First-principles data

Al₂SiO₅-covered GaN(0001), model's 7 N atoms bonded to three Ga and one Al in the GaN in a stack / PBEsol on HSE06 geometries (remark: atoms' shifts narrowly missed their lab check; one small model of the interface) / average initial-state N 1s core-level shift relative to the mean binding energy inside the GaN: -0.47 eV / lowest initial-state N 1s BE shift with respect to the average line position in the GaN interior: -0.76 eV / maximum initial-state N 1s binding energy shift relative to the average line inside the GaN: -0.10 eV
stack of HfO₂ (monoclinic, (010) orientation) between TiN(001) electrodes with its oxygen content raised by 7.5 atoms/nm², model's 28 N atoms bonded to six Ti in the electrode in a stack / PBEsol on r2SCAN geometries (remark: atoms' shifts narrowly missed their lab check; one small model of the interface) / avg. N 1s ΔBE (initial state, vs. electrode-interior avg.): -0.09 eV / minimum initial-state N 1s core-level shift relative to the mean line inside the electrode: -0.30 eV / highest nitrogen 1s core-level binding-energy shift (initial state) from the average over the interior of the electrode: 0.08 eV
epitaxial Al₀.₅Ga₀.₅N on GaN(0001) with no misfit strain relaxation, model's 8 N atoms bonded to three Ga and one Al in the GaN in a stack / PBEsol on HSE06 geometries (remark: atoms' shifts narrowly missed their lab check; one small model of the interface; the alloy is an ordered stand-in) / average initial-state N 1s core-level shift relative to the mean binding energy inside the GaN: -0.31 eV / lowest initial-state N 1s BE shift with respect to the average line position in the GaN interior: -0.31 eV / maximum initial-state N 1s binding energy shift relative to the average line inside the GaN: -0.31 eV